{"formula": "amorphous SiO2 with 4.1 OH per 100 Å² of surface", "case": "reaction O-H* + Si2H6 → O-SiH2(SiH3)* + H2, A = 1.45 nm², P = 10 Pa", "xc": "transition-state theory on rev-vdW-DF2//r2SCAN+rVV10", "remark": "not checked against measurements; one patch of a glass that a learned potential made; the slab has a lower form", "decadic logarithm of the rate constant for release of the gaseous product from the surface in s⁻¹ at 250 °C": 12.5}
{"formula": "a-Si3N4 surface bearing 4.3 NH2 groups and 4.3 NH groups per nm²", "case": "reaction N-H* + SiMe2(NMe2)2 → N-SiMe2(NMe2)* + HNMe2 (SiMe2(NMe2)2 = bis(dimethylamino)dimethylsilane), A = 1.16 nm², P = 10 Pa", "xc": "transition-state theory on HSE06-D3(BJ)//r2SCAN+rVV10", "remark": "not checked against measurements; its edge-sharing tetrahedra may be unusually reactive; one patch of a glass that a learned potential made; the slab has a lower form", "decadic logarithm of the rate constant for release of the gaseous product from the surface in s⁻¹ at 250 °C": 12.6}